Calculated properties

With r2SCAN, we obtain for BaRuF6 [R-3m] a net magnetic moment of 0.25 μB per atom.